1. amorphous InGaO_x (In/Ga = 1/5), O atom (bonded to 3 Ga; 2.78 Å from the defect) at an O vacancy holding one H (charge -1; as H on metal; the missing O was bonded to 1 In and 2 Ga; nearest metals Ga at 1.7 Å, In at 1.8 Å, Ga at 2.2 Å, Ga at 3.2 Å and Ga at 3.3 Å): r²SCAN (remark: not checked against measurements; a learned potential made the glass; metals trap two of the electrons, and in HSE06 such forms are almost never as stable as charge +1; without the cell's charged background, about 0.2 eV higher per unit of positive charge; with the core hole its sign may differ) O 1s XPS binding energy shift (initial-state approximation) referenced to the mean of all O sites in the defect-free film -0.05 eV, O 1s binding energy shift in the initial-state approximation, relative to the same atom without the defect 0.09 eV
2. amorphous In-Ga-Zn oxide (In:Ga:Zn = 2:1:3), O atom (bonded to 2 In and 2 Zn; 3.86 Å from the defect) at interstitial H (charge -1; as a hydroxyl; nearest metals Zn at 2.4 Å, Ga at 2.4 Å, Zn at 2.4 Å, Zn at 2.7 Å and Ga at 3.1 Å): r²SCAN (remark: not checked against measurements; a learned potential made the glass; it may ionize in a larger cell; metals trap two of the electrons, and in HSE06 such forms are almost never as stable as charge +1; without the cell's charged background, about 0.2 eV higher per unit of positive charge; with the core hole its sign may differ) O 1s XPS binding energy shift (initial-state approximation) referenced to the mean of all O sites in the defect-free film -0.28 eV, O 1s binding energy shift in the initial-state approximation, relative to the same atom without the defect 0.06 eV
3. amorphous InGaO_x (In/Ga = 3/1), O atom (bonded to 3 In; 2.56 Å from the defect) at interstitial H (charge +1; as a hydroxyl; nearest metals In at 2.7 Å, In at 2.7 Å, In at 2.8 Å, In at 2.9 Å and In at 3.0 Å): r²SCAN (remark: not checked against measurements; a learned potential made the glass; includes a lasting rearrangement of the glass; without the cell's charged background, about 0.2 eV higher per unit of positive charge; with the core hole its sign may differ) O 1s XPS binding energy shift (initial-state approximation) referenced to the mean of all O sites in the defect-free film -0.62 eV, O 1s binding energy shift in the initial-state approximation, relative to the same atom without the defect -0.06 eV
4. amorphous In-Ga-Zn-O (In:Ga:Zn = 2:3:1), O atom (bonded to 3 Ga; 2.50 Å from the defect) at an O vacancy holding one H (charge +1; as H on metal; the missing O was bonded to 2 Ga and 1 Zn; nearest metals Ga at 1.7 Å, Zn at 2.2 Å, Ga at 2.2 Å, Zn at 2.8 Å and Ga at 3.2 Å): r²SCAN (remark: not checked against measurements; a learned potential made the glass; includes a lasting rearrangement of the glass; without the cell's charged background, about 0.2 eV higher per unit of positive charge; with the core hole its sign may differ) O 1s XPS binding energy shift (initial-state approximation) referenced to the mean of all O sites in the defect-free film 1.05 eV, O 1s binding energy shift in the initial-state approximation, relative to the same atom without the defect 0.31 eV
5. amorphous In-Ga-Zn-O (In:Ga:Zn = 2:1:2), O atom (bonded to 1 In, 1 Ga and 2 Zn; 3.42 Å from the defect) at interstitial H (charge -1; as a hydroxyl; nearest metals Zn at 2.6 Å, Zn at 2.7 Å, In at 2.7 Å, Ga at 3.0 Å and Zn at 3.2 Å): r²SCAN (remark: not checked against measurements; a learned potential made the glass; it may ionize in a larger cell; metals trap two of the electrons, and in HSE06 such forms are almost never as stable as charge +1; includes a lasting rearrangement of the glass; without the cell's charged background, about 0.2 eV higher per unit of positive charge; with the core hole its sign may differ) O 1s XPS binding energy shift (initial-state approximation) referenced to the mean of all O sites in the defect-free film 0.09 eV, O 1s binding energy shift in the initial-state approximation, relative to the same atom without the defect 0.02 eV
6. amorphous Ga-Zn oxide (Ga:Zn = 1:5), O atom (bonded to 1 Ga and 3 Zn; to 1 Ga and 2 Zn without the defect; 3.48 Å from the defect) at interstitial H (charge +1; as a hydroxyl; nearest metals Zn at 2.4 Å, Zn at 2.5 Å, Zn at 2.6 Å, Zn at 2.6 Å and Ga at 2.8 Å): r²SCAN (remark: not checked against measurements; a learned potential made the glass; without the cell's charged background, about 0.2 eV higher per unit of positive charge; with the core hole its sign may differ) O 1s XPS binding energy shift (initial-state approximation) referenced to the mean of all O sites in the defect-free film 0.47 eV, O 1s binding energy shift in the initial-state approximation, relative to the same atom without the defect 0.56 eV
7. amorphous In-Ga-Zn oxide (In:Ga:Zn = 1:4:1), O atom (bonded to 1 In, 1 Ga and 1 Zn; 2.58 Å from the defect) at interstitial H (charge -1; as H on metal; nearest metals Ga at 1.6 Å, Zn at 2.7 Å, Ga at 3.1 Å, Ga at 3.2 Å and Zn at 3.3 Å): r²SCAN (remark: not checked against measurements; a learned potential made the glass; usually not the lowest form at this charge; without the cell's charged background, about 0.2 eV higher per unit of positive charge; with the core hole its sign may differ) O 1s XPS binding energy shift (initial-state approximation) referenced to the mean of all O sites in the defect-free film -0.18 eV, O 1s binding energy shift in the initial-state approximation, relative to the same atom without the defect 0.01 eV
8. amorphous GaZnO_x (Ga/Zn = 1/1), O atom (bonded to 1 Ga and 2 Zn; 3.74 Å from the defect) at an O vacancy holding one H (charge +1; as H on metal; the missing O was bonded to 1 Ga and 2 Zn; nearest metals Zn at 1.6 Å, Zn at 1.9 Å, Ga at 2.8 Å, Ga at 3.2 Å and Ga at 3.4 Å): r²SCAN (remark: not checked against measurements; a learned potential made the glass; includes a lasting rearrangement of the glass; without the cell's charged background, about 0.2 eV higher per unit of positive charge; with the core hole its sign may differ) O 1s XPS binding energy shift (initial-state approximation) referenced to the mean of all O sites in the defect-free film 0.09 eV, O 1s binding energy shift in the initial-state approximation, relative to the same atom without the defect 0.12 eV
9. amorphous In-Ga-Zn oxide (In:Ga:Zn = 1:3:6), O atom (bonded to 4 Zn; 3.40 Å from the defect) at interstitial H (charge +1; as a hydroxyl; nearest metals Zn at 2.5 Å, Zn at 2.5 Å, Zn at 2.6 Å, Ga at 3.1 Å and In at 3.6 Å): r²SCAN (remark: not checked against measurements; a learned potential made the glass; includes a lasting rearrangement of the glass; without the cell's charged background, about 0.2 eV higher per unit of positive charge; with the core hole its sign may differ) O 1s XPS binding energy shift (initial-state approximation) referenced to the mean of all O sites in the defect-free film 0.28 eV, O 1s binding energy shift in the initial-state approximation, relative to the same atom without the defect 0.12 eV
10. amorphous Ga-Zn oxide (Ga:Zn = 5:1), O atom (bonded to 3 Ga; 2.25 Å from the defect) at interstitial H (charge -1; as a hydroxyl; nearest metals Ga at 2.4 Å, Ga at 2.5 Å, Ga at 2.8 Å, Ga at 3.0 Å and Ga at 3.2 Å): r²SCAN (remark: not checked against measurements; a learned potential made the glass; metals trap two of the electrons; includes a lasting rearrangement of the glass; without the cell's charged background, about 0.2 eV higher per unit of positive charge; with the core hole its sign may differ) O 1s XPS binding energy shift (initial-state approximation) referenced to the mean of all O sites in the defect-free film -0.76 eV, O 1s binding energy shift in the initial-state approximation, relative to the same atom without the defect -0.25 eV
11. amorphous InGaO_x (In/Ga = 2/1), O atom (bonded to 1 In and 3 Ga; to 3 Ga without the defect; 3.08 Å from the defect) at an O vacancy (charge 0; the missing O was bonded to 2 In and 2 Ga; nearest metals Ga at 1.6 Å, Ga at 1.7 Å, In at 2.6 Å, In at 2.8 Å and Ga at 3.4 Å): r²SCAN (remark: not checked against measurements; a learned potential made the glass; includes a lasting rearrangement of the glass; with the core hole its sign may differ) O 1s XPS binding energy shift (initial-state approximation) referenced to the mean of all O sites in the defect-free film 0.52 eV, O 1s binding energy shift in the initial-state approximation, relative to the same atom without the defect -0.06 eV
12. amorphous InZnO_x (In/Zn = 5/1), O atom (bonded to 3 In and 1 Zn; 3.09 Å from the defect) at an O vacancy (charge 0; the missing O was bonded to 4 In; nearest metals In at 1.9 Å, In at 2.3 Å, In at 2.5 Å, In at 2.7 Å and Zn at 3.1 Å): r²SCAN (remark: not checked against measurements; a learned potential made the glass; it may ionize in a larger cell; with the core hole its sign may differ) O 1s XPS binding energy shift (initial-state approximation) referenced to the mean of all O sites in the defect-free film 0.18 eV, O 1s binding energy shift in the initial-state approximation, relative to the same atom without the defect 0.14 eV
13. amorphous InGaO_x (In/Ga = 1/2), O atom (bonded to 3 Ga; 3.00 Å from the defect) at interstitial H (charge -1; as H on metal; nearest metals Ga at 1.5 Å, Ga at 1.9 Å, Ga at 2.8 Å, In at 3.0 Å and Ga at 3.1 Å): r²SCAN (remark: not checked against measurements; a learned potential made the glass; usually not the lowest form at this charge; without the cell's charged background, about 0.2 eV higher per unit of positive charge; with the core hole its sign may differ) O 1s XPS binding energy shift (initial-state approximation) referenced to the mean of all O sites in the defect-free film -0.03 eV, O 1s binding energy shift in the initial-state approximation, relative to the same atom without the defect 0.16 eV
14. amorphous InGaZnO4 of low density (5.53 g/cm³), O atom (bonded to 3 In and 1 Zn; 3.16 Å from the defect) at an O vacancy holding two H (charge 0; as two H on metals; the missing O was bonded to 3 In and 1 Ga; nearest metals Ga at 1.9 Å, In at 2.3 Å, In at 2.4 Å, In at 2.8 Å and Zn at 3.3 Å): r²SCAN (remark: not checked against measurements; a learned potential made the glass; includes a lasting rearrangement of the glass; with the core hole its sign may differ) O 1s XPS binding energy shift (initial-state approximation) referenced to the mean of all O sites in the defect-free film -0.41 eV, O 1s binding energy shift in the initial-state approximation, relative to the same atom without the defect -0.07 eV
15. amorphous GaZnO_x (Ga/Zn = 2/1), O atom (bonded to 2 Ga and 1 Zn; 3.01 Å from the defect) at interstitial H (charge -1; as H on metal; nearest metals Ga at 1.6 Å, Ga at 2.5 Å, Zn at 2.6 Å, Ga at 2.9 Å and Ga at 3.1 Å): r²SCAN (remark: not checked against measurements; a learned potential made the glass; usually not the lowest form at this charge; without the cell's charged background, about 0.2 eV higher per unit of positive charge; with the core hole its sign may differ) O 1s XPS binding energy shift (initial-state approximation) referenced to the mean of all O sites in the defect-free film 0.20 eV, O 1s binding energy shift in the initial-state approximation, relative to the same atom without the defect -0.07 eV
16. amorphous GaZnO_x (Ga/Zn = 1/2), O atom (bonded to 1 Ga and 2 Zn; 3.54 Å from the defect) at interstitial H (charge -1; as a hydroxyl; nearest metals Zn at 2.5 Å, Ga at 2.5 Å, Zn at 2.6 Å, Ga at 2.7 Å and Zn at 2.8 Å): r²SCAN (remark: not checked against measurements; a learned potential made the glass; it may ionize in a larger cell; metals trap two of the electrons, and in HSE06 such forms are almost never as stable as charge +1; without the cell's charged background, about 0.2 eV higher per unit of positive charge; with the core hole its sign may differ) O 1s XPS binding energy shift (initial-state approximation) referenced to the mean of all O sites in the defect-free film -0.49 eV, O 1s binding energy shift in the initial-state approximation, relative to the same atom without the defect -0.05 eV
17. amorphous In-Ga-Zn-O (In:Ga:Zn = 3:2:1), O atom (bonded to 1 In and 2 Ga; 2.65 Å from the defect) at interstitial H (charge -1; as a hydroxyl; nearest metals Ga at 2.3 Å, Ga at 2.5 Å, In at 2.6 Å, In at 3.1 Å and In at 3.2 Å): r²SCAN (remark: not checked against measurements; a learned potential made the glass; metals trap two of the electrons, and in HSE06 such forms are almost never as stable as charge +1; includes a lasting rearrangement of the glass; without the cell's charged background, about 0.2 eV higher per unit of positive charge; with the core hole its sign may differ) O 1s XPS binding energy shift (initial-state approximation) referenced to the mean of all O sites in the defect-free film 0.45 eV, O 1s binding energy shift in the initial-state approximation, relative to the same atom without the defect 0.07 eV
18. amorphous In-Ga-Zn-O (In:Ga:Zn = 5:1:6), O atom (neighbours Zn at 1.94 Å (which has 4 O), Zn at 2.00 Å (4 O), In at 2.11 Å (4 O), In at 2.11 Å (6 O); 2.87 Å from the defect) at an O vacancy holding two H (charge 0; as two H on metals; the missing O was bonded to 1 In and 2 Zn; nearest metals Zn at 1.9 Å, In at 2.1 Å, Zn at 2.1 Å, Zn at 2.8 Å and Zn at 3.0 Å): r²SCAN (remark: not checked against measurements; a learned potential made the glass; includes a lasting rearrangement of the glass; with the core hole its sign may differ) O 1s XPS binding energy shift (initial-state approximation) referenced to the mean of all O sites in the defect-free film -0.30 eV, O 1s binding energy shift in the initial-state approximation, relative to the same atom without the defect -0.34 eV
19. amorphous In-Ga-Zn-O (In:Ga:Zn = 5:1:3), O atom (bonded to 2 In and 2 Zn; 3.71 Å from the defect) at interstitial H (charge -1; as a hydroxyl; nearest metals In at 2.3 Å, Zn at 2.5 Å, In at 2.5 Å, In at 2.7 Å and Zn at 3.0 Å): r²SCAN (remark: not checked against measurements; a learned potential made the glass; metals trap two of the electrons, and in HSE06 such forms are almost never as stable as charge +1; includes a lasting rearrangement of the glass; without the cell's charged background, about 0.2 eV higher per unit of positive charge; with the core hole its sign may differ) O 1s XPS binding energy shift (initial-state approximation) referenced to the mean of all O sites in the defect-free film -0.15 eV, O 1s binding energy shift in the initial-state approximation, relative to the same atom without the defect 0.30 eV
20. amorphous In-Ga-Zn oxide (In:Ga:Zn = 1:3:2), O atom (bonded to 4 Zn; 3.44 Å from the defect) at an O vacancy (charge 0; the missing O was bonded to 1 In, 2 Ga and 1 Zn; nearest metals In at 1.6 Å, Ga at 2.0 Å, Zn at 2.1 Å, Ga at 2.2 Å and Zn at 3.6 Å): r²SCAN (remark: not checked against measurements; a learned potential made the glass; with the core hole its sign may differ) O 1s XPS binding energy shift (initial-state approximation) referenced to the mean of all O sites in the defect-free film -0.29 eV, O 1s binding energy shift in the initial-state approximation, relative to the same atom without the defect -0.02 eV
21. amorphous InZnO_x (In/Zn = 1/2), O atom (neighbours Zn at 1.95 Å (which has 4 O), In at 2.08 Å (4 O), In at 2.19 Å (5 O), Zn at 2.29 Å (5 O); 2.65 Å from the defect) at an O vacancy holding one H (charge -1; as H on metal; the missing O was bonded to 3 In and 2 Zn; nearest metals In at 1.8 Å, Zn at 2.1 Å, In at 2.3 Å, In at 2.8 Å and Zn at 2.9 Å): r²SCAN (remark: not checked against measurements; a learned potential made the glass; it may ionize in a larger cell; metals trap two of the electrons, and in HSE06 such forms are almost never as stable as charge +1; without the cell's charged background, about 0.2 eV higher per unit of positive charge; with the core hole its sign may differ) O 1s XPS binding energy shift (initial-state approximation) referenced to the mean of all O sites in the defect-free film 0.59 eV, O 1s binding energy shift in the initial-state approximation, relative to the same atom without the defect 0.62 eV
22. amorphous InZnO_x (In/Zn = 1/3), O atom (bonded to 4 Zn; 2.81 Å from the defect) at an O vacancy with one H 3.2 Å away (charge -1; as H on metal; the missing O was bonded to 4 Zn; the metals nearest to the vacant site are Zn at 1.5 Å, Zn at 1.6 Å, Zn at 2.0 Å, Zn at 2.7 Å and Zn at 3.2 Å): r²SCAN (remark: not checked against measurements; a learned potential made the glass; it may ionize in a larger cell; metals trap two of the electrons, and in HSE06 such forms are almost never as stable as charge +1; without the cell's charged background, about 0.2 eV higher per unit of positive charge; with the core hole its sign may differ) O 1s XPS binding energy shift (initial-state approximation) referenced to the mean of all O sites in the defect-free film 0.13 eV, O 1s binding energy shift in the initial-state approximation, relative to the same atom without the defect -0.10 eV
23. amorphous In-Ga-Zn-O (In:Ga:Zn = 4:1:1), O atom (bonded to 3 In and 1 Zn; 2.89 Å from the defect) at an O vacancy holding one H (charge -1; as H on metal; the missing O was bonded to 1 In and 2 Ga; nearest metals Ga at 1.6 Å, In at 1.7 Å, Ga at 2.1 Å, In at 3.5 Å and In at 3.6 Å): r²SCAN (remark: not checked against measurements; a learned potential made the glass; it may ionize in a larger cell; metals trap two of the electrons, and in HSE06 such forms are almost never as stable as charge +1; without the cell's charged background, about 0.2 eV higher per unit of positive charge; with the core hole its sign may differ) O 1s XPS binding energy shift (initial-state approximation) referenced to the mean of all O sites in the defect-free film 0.60 eV, O 1s binding energy shift in the initial-state approximation, relative to the same atom without the defect -0.06 eV
24. amorphous InZnO_x (In/Zn = 1/1), O atom (bonded to 1 In and 3 Zn; 3.17 Å from the defect) at an O vacancy (charge +2; the missing O was bonded to 1 In and 2 Zn; nearest metals Zn at 2.0 Å, Zn at 2.1 Å, In at 2.2 Å, Zn at 3.4 Å and Zn at 3.6 Å): r²SCAN (remark: not checked against measurements; a learned potential made the glass; without the cell's charged background, about 0.2 eV higher per unit of positive charge; with the core hole its sign may differ) O 1s XPS binding energy shift (initial-state approximation) referenced to the mean of all O sites in the defect-free film 0.12 eV, O 1s binding energy shift in the initial-state approximation, relative to the same atom without the defect 0.13 eV
25. amorphous In-Ga-Zn oxide (In:Ga:Zn = 3:1:1), O atom (neighbours Ga at 1.91 Å (which has 4 O), In at 2.08 Å (4 O), In at 2.22 Å (5 O), In at 2.38 Å (6 O); 2.84 Å from the defect) at an O vacancy holding one H (charge +1; as H on metal; the missing O was bonded to 4 In; nearest metals In at 2.1 Å, In at 2.2 Å, In at 2.6 Å, In at 2.6 Å and In at 3.7 Å): r²SCAN (remark: not checked against measurements; a learned potential made the glass; without the cell's charged background, about 0.2 eV higher per unit of positive charge; with the core hole its sign may differ) O 1s XPS binding energy shift (initial-state approximation) referenced to the mean of all O sites in the defect-free film 0.83 eV, O 1s binding energy shift in the initial-state approximation, relative to the same atom without the defect 0.39 eV
26. amorphous InGaO_x (In/Ga = 1/1), O atom (bonded to 3 In and 1 Ga; 3.18 Å from the defect) at an O vacancy (charge +2; the missing O was bonded to 3 In and 1 Ga; nearest metals In at 2.4 Å, In at 2.5 Å, Ga at 2.7 Å, In at 2.7 Å and Ga at 3.2 Å): r²SCAN (remark: not checked against measurements; a learned potential made the glass; the structure isn't a minimum in HSE06; without the cell's charged background, about 0.2 eV higher per unit of positive charge; with the core hole its sign may differ) O 1s XPS binding energy shift (initial-state approximation) referenced to the mean of all O sites in the defect-free film -0.10 eV, O 1s binding energy shift in the initial-state approximation, relative to the same atom without the defect 0.14 eV
27. amorphous Ga2O3, O atom (bonded to 3 Ga; 2.57 Å from the defect) at interstitial H (charge -1; as a hydroxyl; nearest metals Ga at 2.5 Å, Ga at 2.6 Å, Ga at 2.9 Å, Ga at 3.2 Å and Ga at 3.2 Å): r²SCAN (remark: not checked against measurements; a learned potential made the glass; it may ionize in a larger cell; metals trap two of the electrons; without the cell's charged background, about 0.2 eV higher per unit of positive charge; with the core hole its sign may differ) O 1s XPS binding energy shift (initial-state approximation) referenced to the mean of all O sites in the defect-free film -0.54 eV, O 1s binding energy shift in the initial-state approximation, relative to the same atom without the defect -0.59 eV
28. amorphous In-Ga-Zn oxide (In:Ga:Zn = 1:2:1), O atom (bonded to 2 Ga and 1 Zn; 2.99 Å from the defect) at interstitial H (charge -1; as H on metal; nearest metals Ga at 1.6 Å, Ga at 2.7 Å, Ga at 2.9 Å, Zn at 3.2 Å and Zn at 3.4 Å): r²SCAN (remark: not checked against measurements; a learned potential made the glass; usually not the lowest form at this charge; without the cell's charged background, about 0.2 eV higher per unit of positive charge; with the core hole its sign may differ) O 1s XPS binding energy shift (initial-state approximation) referenced to the mean of all O sites in the defect-free film -0.29 eV, O 1s binding energy shift in the initial-state approximation, relative to the same atom without the defect 0.10 eV
29. amorphous InZnO_x (In/Zn = 2/1), O atom (bonded to 3 In and 1 Zn; 3.71 Å from the defect) at an O vacancy (charge 0; the missing O was bonded to 3 In and 1 Zn; nearest metals In at 1.7 Å, In at 2.2 Å, Zn at 2.3 Å, In at 2.7 Å and Zn at 3.4 Å): r²SCAN (remark: not checked against measurements; a learned potential made the glass; it may ionize in a larger cell; with the core hole its sign may differ) O 1s XPS binding energy shift (initial-state approximation) referenced to the mean of all O sites in the defect-free film 0.02 eV, O 1s binding energy shift in the initial-state approximation, relative to the same atom without the defect -0.17 eV